Computed values

compound	case	theory	remark	Gibbs free energy of the second intermediate (adduct) relative to the separated reactants at 25 °C [kJ mol⁻¹]
hydrolysis of the Si–O bond in the SiO2 cluster model Si(OH)2F-OSiH3 by H2O in aqueous solution	A-type (associative) path, +1 explicit H2O, neat water	r²SCAN-D4/SMD//B3LYP-D4	this method missed its lab check; a structure keeps a stray imaginary mode	50.1